Computed values

- GaS in P63mc, +1.12% shear strain between [1-100] and [11-20]: PBE+D3(BJ) hole effective mass (harmonic mean over directions) 0.404 m_e, E_strain 0.347 meV per atom, τ_shear 0.468 GPa
- Sn2Ge2SeTe3 in Cm, no. 8: DFT (PBEsol) (remark: doubtful: the gap is so narrow that the bands may be inverted) conduction-band effective mass 0.35 m_e
- Na2NbNO6 in R32: HSE06@PBE calculated minimum direct energy gap 4.001 eV
- lead silicide (PbSi2) in I-4m2, no. 119: DFT (PBE) (remark: doubtful) DOS within ~0.2 eV of EF 0.069 states/eV per atom
- HfZrTiO6 in P3m1: PW91 mean atomic volume 10.5 Å3/atom
- Mo3ReS5Se3 in P3m1, no. 156, [1-100] axis strained uniaxially by +3%: PBE+D3(BJ) calculated bandgap 0.00 eV
- lanthanum iron aluminum oxide (La2FeAlO6) in R-3, no. 148, ε_biax = +1.6% in the (0001) plane: DFT (PBE) largest atomic spin magnetic moment 4.001 μB
- Co-Ni compound CoNi3 in R-3m, no. 166, ε_biax = +3% in the (0001) plane: PET-OMat-S (machine-learned potential) E_strain 23.25 meV per atom, average in-plane stress (σxx + σyy)/2 (tensile > 0) 10.83 GPa
- scandium yttrium nitride (Sc2YN3) in Immm, no. 71: DFT (PBE) (remark: without LO-TO splitting) highest phonon wavenumber at q = 0 (without LO–TO splitting) 535 cm⁻¹
- thorium iridium silicide (ThIr2Si2) in P4/nmm, no. 129: r2SCAN meta-GGA a-axis lattice constant 4.177 Å, unit-cell parameter c 9.932 Å, mass density 12.89 g cm⁻³, average distance from each atom to its closest neighbor 2.582 Å, distance from silicon to the closest atom in its first coordination shell 2.421 Å, first-shell Si bond distance (max.) 2.455 Å
- Ba2Hf2P3Br3 in P-6m2, no. 187, same cell size and shape as Ba2Hf2P3Cl3: DFT (PBEsol) average distance from each atom to its closest neighbor 2.751 Å, ⟨dNN⟩ (Br site, 2-fold coordination) 2.700 Å
- Co-Ni-Cu compound CoNiCu in P3m1, no. 156, [1-100] axis strained uniaxially by -2%: DFT (PBEsol) total magnetic moment per atom 0.73 μB/atom
- SnSi5Ge6 in C2, no. 5: DFT (PBE) lowest ω_opt(Γ) (< 0 if imaginary) 75.27 cm⁻¹
- Ta-Zn compound TaZn2 in Fd-3m, no. 227, [111] axis strained uniaxially by +1%: r2SCAN+SOC DOS at EF 0.389 states/eV per atom, E_strain 1.173 meV per atom, stress along the uniaxial loading direction (positive for tension) 2.536 GPa
- Cr2PbGeI2, free-standing 2D crystal, biaxial strain ε∥ = +1.5%: DFT (PBE) total magnetic moment per atom 1.36 μB/atom
- ordered Cd0.75Zn0.25Se in P21, no. 4, [001] axis strained uniaxially by +0.5%: PET-OMAD-S+D3(BJ) (machine-learned potential) mean atomic volume 25.8 Å3/atom
- copper indium aluminum oxide (Cu3In2AlO6) in C2/m, no. 12, +2% uniaxial deformation along [100], cell otherwise fixed: optB88-vdW conduction-band effective mass 0.42 m_e
- SnMgS2 in I4mm: r2SCAN+rVV10 (remark: doubtful: it includes the strain energy of another functional's geometry) ΔHf -0.98 eV atom⁻¹
- wurtzite BP in P63mc: LAK ΔHf -0.48 eV atom⁻¹ [experiment: BP (cubic, F-43m): formation enthalpy -0.598 eV/atom (298 K)]
- Au-In compound AuIn in P4/mmm, no. 123: PW91 DOS within ~0.2 eV of EF 0.408 states/eV per atom
- PbZrO2Se in P4/mmm, no. 123: DFT (PBE) elastic stiffness coefficient c13 27.06 GPa, elastic stiffness coefficient c33 135.4 GPa, elastic stiffness coefficient c44 23.24 GPa, ν (Hill average) 0.279
- In2GaP2As in Imm2, no. 44, ε_biax = +1.5% in the (001) plane: DFT (PBE) mean atomic volume 25.9 Å3/atom
- silver indium selenide (AgInSe2) in P4/nmm, no. 129: DFT (PBEsol) calculated bandgap 0.00 eV [experiment: AgInSe2 (I-42d): band gap 1.18 eV]
- AlInO3 in R3c: TASK calculated minimum direct energy gap 4.011 eV